First-principles data

rev-vdW-DF2//r2SCAN+rVV10 predicts that the reaction [C2H5O]* + MoF6 → F* + [C2H5O]MoF5 at a full inhibitor layer of ethanol (bound by EtOH + OH* → C2H5O* + H2O; 5.4 per nm²), less one molecule per cell, on amorphous Al2O3 film surface with an areal OH density of 7.2/nm² (1.11 nm² cell) (remark: not checked against measurements; one patch of a glass that a learned potential made; the slab has a lower form) has an energy change of reaction from isolated reactants to adsorbed products of -1.56 eV and a reaction energy including product desorption, relative to the separated reactants of -0.82 eV.

optB88-vdW//rev-vdW-DF2 gives the reaction MoCl* → Mo* + Cl* on Mo/N-terminated β-Mo2N(001) (remark: this method puts whole depositions too far uphill) a reaction energy with each species adsorbed separately of 0.42 eV.

RPBE//rev-vdW-DF2 gives *Rh(CH3)(CO)2 + *H → *Rh(CO)2 + *CH4 on Rh(211) (remark: this method puts whole depositions too far uphill) a reaction energy with each species adsorbed separately of -0.31 eV.

HSE06-D3(BJ)//r2SCAN+rVV10 predicts that the reaction SiMe3(NMe2) → SiC5H15N(H)* (in which the surface's O-H bond parts, with what it took from the surface in brackets; SiMe3(NMe2) = (dimethylamino)trimethylsilane) on hydroxylated rutile SnO2(110), with 4.7 terminal OH and 4.7 bridging OH per nm² (1.29 nm² cell) (remark: not checked against measurements; sensitive to the slab's thickness) has an energy change of reaction from isolated reactants to adsorbed products of -1.01 eV.

rev-vdW-DF2//r2SCAN+rVV10 gives the reaction HfCl4 → HfCl3* + Cl* on H/Co(0001) (θ = 1 ML, fcc hollows) (0.84 nm² cell) (remark: not checked against measurements) an energy change of reaction from isolated reactants to adsorbed products of 0.46 eV.

rev-vdW-DF2//r2SCAN+rVV10 gives the reaction Ta(NMe2)5 → Ta(NMe2)4* + NMe2* (Ta(NMe2)5 = pentakis(dimethylamido)tantalum) at a full inhibitor layer of acetylacetone (enol) (bound by Hacac → C5H7O2* + ½ H2; 2.5 per nm²), less one molecule per cell, on clean Ru(0001) surface (1.57 nm² cell) (remark: not checked against measurements; a product has no bond to the surface, and might desorb) an energy change of reaction from isolated reactants to adsorbed products of 0.23 eV.

RPBE//r2SCAN+rVV10 predicts that the etch step *PtF5 + *F → PtF6(g) (the Pt is an adatom, and takes F from the terrace) on Pt(111) with 8.4 F per nm² on its terrace (1.07 nm² cell) (remark: not checked against measurements; its electronic state is in doubt; the initial surface has a lower form) has a reaction energy with the adsorbed products as the final state of -0.59 eV and a reaction energy with the product kept adsorbed in its lowest-energy geometry found of -1.00 eV.

HSE06-D3(BJ)//r2SCAN+rVV10 gives the reaction MoCl5 → MoCl4* + Cl* at a full inhibitor layer of aniline (bound by aniline + OH* → C6H6N* + H2O; 3.9 per nm²), less one molecule per cell, on amorphous Ta2O5 film surface with an areal OH density of 4.7/nm² (1.27 nm² cell) (remark: not checked against measurements; a product has no bond to the surface, and might desorb; one patch of a glass that a learned potential made; the slab has a lower form) an energy change of reaction from isolated reactants to adsorbed products of -1.04 eV.